With r²SCAN, we obtain for a (10$\bar{1}$1) slab of rhombohedral Ba$_7$O$_{16}$PrSr$_8$ [#166] a γ$_{surf}$ of 0.6 J/m^2.